{"compound": "η′-Cu6Sn5(111)", "method": "RPBE", "surface energy [J/m^2]": 0.61}
{"compound": "MgTiRuPt", "space_group": "F-43m", "system": "(210) surface", "method": "DFT (r2SCAN)", "surface energy [J/m^2]": 2.41}